[r2SCAN meta-GGA] V2NiCu (space group P4/mmm): enthalpy of formation = -0.03 eV/atom
[DFT-LDA] cesium lithium tungstate (space group I4̄, tetragonal): theoretical lowest direct bandgap = 4.528 eV
[r2SCAN meta-GGA] Cs₂MgI₄ (space group I4/mmm, tetragonal): theoretical bandgap energy = 3.23 eV
[optB88-vdW] Pd₃MoSe₅ (space group R3, rhombohedral): average DOS within approximately ±0.2 eV of the Fermi level = 0.532 states/eV per atom
[r2SCAN meta-GGA] Rb₄HgP₂ (space group R3̄m, rhombohedral): D_calc = 3.563 g/cm^3, ⟨d_NN⟩ = 3.003 Å, a = 5.925 Å, c lattice constant = 27.80 Å, mean first-shell distance at the Rb site = 3.796 Å
[PET-OMAD-S (machine-learned potential)] Au2CdPbS2Se2 (space group Fmm2): enthalpy of formation = -0.12 eV/atom
[PET-OMat-S (machine-learned potential)] IrGe₂ (space group Pnnm, orthorhombic): bulk modulus B = 135 GPa
[DFT (PBEsol)] Mo2RuRh3Si2 (space group I4mm): enthalpy of formation = -0.52 eV/atom
[rev-vdW-DF2] GeSiC2 (space group P-6m2), +0.5% uniaxial strain along [1-100]: strain energy E_s = 0.483 meV per atom, uniaxial stress σ (positive in tension) = 2.088 GPa
[PBE0-1/3] CdMg₂SSe₂ (space group Imm2, orthorhombic): highest phonon frequency at q = 0 for the cell used in the calculation = 342.2 cm^-1
[r2SCAN meta-GGA] MgPb3S3Se (space group R3m): lowest optical phonon frequency at Γ (imaginary shown as negative) = 37.40 cm^-1
[WC] ErFe₂Si₂ (space group I4/mmm, tetragonal), +2% equibiaxial strain in (001): magnetic moment = 0.59 μB/atom
[HSEsol] BaCuAgSnGe (space group C2, monoclinic), same cell size and shape as BaAuAgSnGe: theoretical bandgap energy = 0.00 eV
[HISS+SOC] α-tellurium dioxide (space group P4₁2₁2, tetragonal): theoretical bandgap energy = 4.66 eV [experiment: optical gap = 3.75 eV (α)]
[HSE06 hybrid DFT] Al₄NP₃ (space group Amm2, orthorhombic): theoretical lowest direct bandgap = 0.474 eV
[r2SCAN meta-GGA] SrMg₂Se₃ (space group Immm, orthorhombic): cell volume per atom = 24.1 Å^3/atom
[CAM-B3LYP] ordered Cs₀.₅K₀.₅SbS₀.₅Se₁.₅ (space group P1, triclinic), -1.5% equibiaxial strain in (001): theoretical bandgap energy = 4.81 eV
[DFT (PBEsol)] CaZnSi2 (space group R-3m): enthalpy of formation = -0.15 eV/atom
[MS-PBEl] TiNi₂Al₃ (space group P4/mmm, tetragonal): enthalpy of formation = -0.61 eV/atom
[r2SCAN-L] ordered Au₃Ta₀.₅Nb₀.₅S₄ (space group P4̄m2, tetragonal): enthalpy of formation = -0.38 eV/atom
[SevenNet-0 (machine-learned potential)] CsSrCO3F (space group P-6m2), -0.75% biaxial strain in the (11-20) plane: strain energy E_s = 0.523 meV per atom, mean in-plane stress σ_∥ (positive = tensile) = -0.618 GPa
[DFT-LDA] Zr₂Ta₂Rh (space group I4/mmm, tetragonal): average DOS within approximately ±0.2 eV of the Fermi level = 0.941 states/eV per atom
[r2SCAN+rVV10] AuGaS2 (space group R-3m): cell volume per atom = 19.8 Å^3/atom
[r2SCAN meta-GGA] HfPdNiGa (space group F4̄3m, cubic) (remark: without LO-TO splitting): highest phonon wavenumber at q = 0 (without LO–TO splitting) = 168 cm^-1